Task: estimate the r2SCAN+rVV10 result for substitutional Cr on the vanadium site in Ru₂VSi (P4/mmm) (1 in 8).
Answer: energy of substitution 0.35 eV

Task: estimate the optB88-vdW result for substitutional Zn on the Ag site (next to 9 Ag and 1 Sc) in Ag₅Sc (P4/mmm) (1 in 20) (remark: doubtful: it includes the strain energy of another functional's geometry).
Answer: energy of substitution -0.09 eV

Task: estimate the DFT (PBEsol) result for substitutional Rh on the In site in indium pyrosilicate (C2/m) (1 in 8).
Answer: energy of substitution 3.34 eV

Task: estimate the DFT (PBEsol) result for Sb substituting for Se in Cd2SeTe (Pmc21) (1 in 8).
Answer: energy of substitution 2.04 eV

Q: What does r2SCAN+SOC give for substitutional Re on the Au site in auricupride (Cu₃Au) (1 in 8)?
A: The energy of substitution is 2.05 eV.

Task: estimate the DFT (r2SCAN) result for substitutional Bi on the Te site (site 1 of 2) in InSbTe₂ (R3m) (1 in 14) (remark: doubtful).
Answer: energy of substitution 0.61 eV

Task: estimate the vdW-DF2 result for substitutional Si on the C site (next to 3 Ta and 3 Zr) in WTa₂Zr₂C₅ (C2/m) (1 in 15) (remark: doubtful: it includes the strain energy of another functional's geometry).
Answer: energy of substitution 3.31 eV

Q: What does r2SCAN-L give for substitutional Ni on the Ti site in NiAs-type titanium(II) selenide (1 in 18) (remark: doubtful: it includes the strain energy of another functional's geometry)?
A: The energy of substitution is 1.50 eV.

Task: estimate the rev-vdW-DF2 result for substitutional Bi on the Sn site (next to 3 S and 3 Se) in Sn₂ZrS₂Se₄ (P3m1) (1 in 8).
Answer: energy of substitution 0.98 eV

Task: estimate the DFT (r2SCAN) result for substitutional Br on the B site in AlB2-type molybdenum diboride (1 in 16).
Answer: energy of substitution 6.07 eV

Q: What does DFT (PBEsol) give for substitutional Ga on the Al site (site 3 of 4) in ordered Sc₀.₅Al₀.₅N (Pm) (1 in 8)?
A: The energy of substitution is 1.81 eV.

Q: What does r2SCAN+SOC give for Pt substituting for Au in AuGa (Pnma) (1 in 16) (remark: doubtful: it includes the strain energy of another functional's geometry)?
A: The energy of substitution is -1.01 eV.